First-principles data

Compound, Functional, d_min(adatom–V) at the lowest-energy adsorption site [Å], "Adsorption height at the most stable site, measured from the clean surface's topmost atom [Å]", Bader charge in the most favourable adsorption site [e], "Absolute value of the Hirshfeld-projected spin moment on the adatom, most stable site [μB]"
a single C adatom on V(110), DFT (PBEsol), 1.91, 0.35, -1.58, 0.00